Computed values

DFT-PBE gives W6Co6C (space group Fd-3m) a magnetic moment of 0.12 μB/atom.

DFT (r2SCAN) gives CaFeOS (space group No. 36) (at the lattice parameters of CaCoOS) a magnetic moment of 0.00 μB/atom.

HLE17 predicts that HfNbV2N4 (space group P4/mmm) has a magnetic moment of 0.60 μB/atom.

DFT (r2SCAN) predicts that RaMnWO6 (space group No. 149) (external pressure of 6 GPa) has a magnetic moment of 0.33 μB/atom.

PBEsol+D3(BJ) gives U2Cu4P5 (space group I4/mmm) a magnetic moment of 0.21 μB/atom.

r2SCAN+rVV10 predicts that FeCo4Ga5 (space group No. 123) has a magnetic moment of 0.41 μB/atom.

DFT (LDA) predicts that MnRu (space group No. 221) has a magnetic moment of 1.50 μB/atom.

DFT (r2SCAN) predicts that CrTiBr5 (space group Immm) has a magnetic moment of 0.71 μB/atom.

DFT (LDA) gives Mo2MnS2Se4 (space group No. 156) (remark: not the ground state) a magnetic moment of 0.13 μB/atom.

HISS gives CsFeI3 (space group P63/mmc) (spins ferromagnetic) a magnetic moment of 0.80 μB/atom.

hybrid DFT (HSE06) predicts that Sb4MnSe8 (space group No. 166) (under biaxial strain of +2.4% in the (0001) plane) (remark: doubtful: the run may have ended in a false, metastable or unconverged electronic or spin state) has a magnetic moment of 0.33 μB/atom.

SCAN+rVV10 gives SrVMnP2 (space group I-4m2) (remark: doubtful) a magnetic moment of 0.36 μB/atom.

r2SCAN+D3(BJ) predicts that RuGaF6 (space group No. 148) has a magnetic moment of 0.12 μB/atom.

hybrid DFT (HSE06) gives Ba2CaRuSe6 (space group No. 87) (under biaxial strain of -1.2% in the (001) plane) a magnetic moment of 0.00 μB/atom.

DFT (LDA) gives Co8Mn3FeGa4 (space group No. 221) a magnetic moment of 1.07 μB/atom.

hybrid DFT (HSE06) gives MnAsS4 (space group No. 12) (magnetic ordering: UUD) a magnetic moment of 0.15 μB/atom.

AK13 predicts that LiFeS2 (space group No. 122) has a magnetic moment of 0.00 μB/atom.

vdW-DF-cx predicts that MgMnCu2N (space group No. 123) has a magnetic moment of 0.00 μB/atom.

BEEF-vdW gives CaCoS2O8 (space group No. 12) (-0.5% strain applied along the [100] axis) a magnetic moment of 0.25 μB/atom.

DFT-PBEsol gives Ti3Co5Al2 (space group P4/mmm) (-1.2% biaxial strain in the (001) plane) (remark: doubtful) a magnetic moment of 0.14 μB/atom.

HLE16 gives K2CuC2O6 (space group No. 43) (external pressure of 3 GPa) a magnetic moment of 0.09 μB/atom.

DFT-PBEsol predicts that CaLa2RhO6 (space group No. 148) (under biaxial strain of -0.75% in the (0001) plane) has a magnetic moment of 0.10 μB/atom.

WC predicts that Rb2LiCrH6 (space group No. 164) has a magnetic moment of 0.30 μB/atom.

DFT-PBEsol gives PtMn (space group P4/mmm) (+0.75% uniaxial strain along [100]) a magnetic moment of 0.00 μB/atom.